First-principles data

Calculations on the (10-10) facet of magnesium manganese arsenide (MgMn2As2) (space group P-3m1, #164) with r²SCAN yield a surface energy of 1.09 J/m².
With r²SCAN, we obtain for copper indium chromium sulfide (CuInCr4S8) (space group F-43m, #216) a density of 4.18 g/cm³, an energy above competing phases of -42 meV/atom and a cohesive energy of 4.11 eV/atom.
With PBEsol, we obtain for Nb3SiC (space group Cmcm, #63) (compare: mixture) a volume in PBEsol of 14.13 Å³ per atom and a formation energy in PBEsol of -0.710 eV per atom.
Calculations on molybdenum triiodide (space group P6_3/mcm, #193) (temperature: 300, mass of: I, mass: 79.9) with Boltzmann equation in r2SCAN+U+rVV10, with I's mass set to 79.9 (remark: without scattering by spins) yield a mean lattice thermal conductivity at 300 K by the Boltzmann equation in r2SCAN+U, with one element's mass changed of 2.89 W/(m K), a lattice thermal conductivity in its best direction at 300 K by the Boltzmann equation in r2SCAN+U, with one element's mass changed of 7.52 W/(m K), a lattice thermal conductivity in its worst direction at 300 K by the Boltzmann equation in r2SCAN+U, with one element's mass changed of 0.58 W/(m K), a ratio of the best direction's lattice thermal conductivity to the worst's at 300 K by the Boltzmann equation in r2SCAN+U, with one element's mass changed of 12.94, a mean lattice thermal conductivity with one isotope of each element at 300 K by the Boltzmann equation in r2SCAN+U, with one element's mass changed of 2.99 W/(m K) and a lattice thermal conductivity along a at 300 K by the Boltzmann equation in r2SCAN+U, with one element's mass changed of 0.58 W/(m K).
With r²SCAN, we obtain for Th2Zn17-type Y2Co17 a largest atomic moment of 1.96 μB, a magnetisation of 1.40 T, a size of the spin polarisation at Fermi level of 65 % and a lead of parallel spins over the best other order of 100 meV per magnetic atom. Experiment gives Y2Co17 (R-3m) a saturation magnetisation of 1.26 T (Th2Zn17 type).
With Boltzmann equation in r2SCAN, with Ga's mass set to 27, we obtain for chalcopyrite copper gallium telluride (temperature: 300, mass of: Ga, mass: 27.0) a mean lattice thermal conductivity at 300 K by the Boltzmann equation in r2SCAN, with one element's mass changed of 10.87 W/(m K), a lattice thermal conductivity in its best direction at 300 K by the Boltzmann equation in r2SCAN, with one element's mass changed of 11.06 W/(m K), a lattice thermal conductivity in its worst direction at 300 K by the Boltzmann equation in r2SCAN, with one element's mass changed of 10.49 W/(m K), a ratio of the best direction's lattice thermal conductivity to the worst's at 300 K by the Boltzmann equation in r2SCAN, with one element's mass changed of 1.05, a mean lattice thermal conductivity with one isotope of each element at 300 K by the Boltzmann equation in r2SCAN, with one element's mass changed of 11.22 W/(m K) and a mean width of the phonons, as a share of their frequency, at 300 K by the Boltzmann equation in r2SCAN, with one element's mass changed of 0.98 %.
Calculations on intermetallic Zr6FeBi2 (space group P-62m, #189) with r²SCAN yield a largest atomic moment of 2.08 μB, a magnetisation of 0.00 T, a size of the spin polarisation at Fermi level of 0.00 % and a lead of parallel spins over the best other order of -6 meV per magnetic atom.
Calculations on ZnSc2O4 (space group Fd-3m) with r²SCAN yield an electronic permittivity by r2SCAN of 4.15.
Calculations on CaLaFeTaO6 (space group Pc) with r²SCAN yield a formation energy of -3.04 eV per atom.
Calculations on intermetallic Y3Ni4Zn2 (space group Amm2, #38) with r2SCAN+rVV10 yield a shear modulus of 33 GPa and a Young's modulus of 90 GPa.
Calculations on YAlSe3 (space group Pm) with r2SCAN+rVV10 yield a calculated least direct gap of 2.06 eV.
Calculations on calcium aluminum silicide (Ca2AlSi3) (space group Imm2, #44) with PBEsol yield a phonon-limited resistivity at 300 K along the best direction of 26.87 μΩ cm, a ratio of the highest to the lowest resistivity by direction of 2.17, a phonon-limited resistivity at 77 K by Ziman's formula of 6.73 μΩ cm, a rise of the phonon-limited resistivity with temperature at 300 K of 0.365 % per K, a Drude lifetime of the electrons at 300 K of 7.4 fs and a plasma energy in PBEsol of 4.09 eV.
Calculations on samarium silver germanide (SmAg2Ge2) (space group I4/mmm, #139) with r²SCAN yield a phonon-limited resistivity at 300 K along the best direction of 15.11 μΩ cm.
With r²SCAN, we obtain for intermetallic MnIr8 (space group I4/mmm, #139) a largest atomic moment of 3.34 μB, a magnetisation of 0.11 T, a size of the spin polarisation at Fermi level of 4 % and a lead of parallel spins over the best other order of 189 meV per magnetic atom.
With BSE on r2SCAN, we obtain for strontium bismuth nitride (Sr5Bi3N) (space group I4/mcm, #140) a linear dichroism of the N K edge of 0.90 Mb and a depth of the N K edge's first peak under the conduction band by the Bethe-Salpeter equation of -1.6 eV.
Calculations on TaTe4I (space group P-1, #2) with HSE06 yield a calculated band gap of 0.68 eV.
With r2SCAN+rVV10, we obtain for the (10-17) surface of Sr3LaNb3O12 (space group R3) a surface energy of 1.18 J/m².
Calculations on the (101) facet of barium bismuth oxide (Ba5Bi2O2) (space group Ima2, #46) with r²SCAN yield a surface energy of 0.50 J/m².
With PBEsol, we obtain for Er3CSe2 (space group Immm) a phonon-limited resistivity at 300 K along the best direction of 37.31 μΩ cm, a ratio of the highest to the lowest resistivity by direction of 1.69, a phonon-limited resistivity at 77 K by Ziman's formula of 9.58 μΩ cm, a rise of the phonon-limited resistivity with temperature at 300 K of 0.357 % per K, a Drude lifetime of the electrons at 300 K of 6.3 fs and a plasma energy in PBEsol of 4.04 eV.
With r2SCAN, from the optical spectrum, we obtain for La9Co2Pb3 (space group P-3m1) a plasma energy of the free electrons of 2.41 eV.
Calculations on Cd4O3(OH)2 (space group P-3m1, #164) with r2SCAN+D4 yield a formation energy of -1.24 eV per atom.
With HSE06, we obtain for CuC4N2H4Cl2 (space group C2/m) a calculated band gap of 2.87 eV.
With r²SCAN, we obtain for α-samarium (space group R-3m, #166) a density of 7.25 g/cm³ and a states at Fermi level of 1.07 per eV per atom. Measurements on it find a density of 7.54 g/cm³ (trigonal, 298 K).
Calculations on intermetallic Y5In3 (space group P6_3/mcm, #193) with r²SCAN yield a volume of 29.4 Å³ per atom.